First-principles data

bare MgO(100), surface Mg atom (bonded to 5 O, and to N of the adsorbate; level with the adsorbate-free surface's top heavy atom) beside intact adsorbed trisilylamine, coverage 0.71 per nm² by r2SCAN+rVV10 (remark: at best metastable, as a reacted form is lower) -> shortest bond length Mg-O 2.01 Å, longest bond length Mg-O 2.24 Å, bond length Mg-N (to the adsorbate) 2.43 Å